First-principles data

formula & space group & functional & result \\
\hline
KCe(SO$_4$)$_2$·H$_2$O & P2$_1$/c & r2SCAN+U & J$_s$ 0.059 T \\
K$_6$VP$_4$ & P6$_3$mc & r2SCAN+rVV10 & J$_s$ 0.034 T; spin polarisation at the Fermi level -100 % \\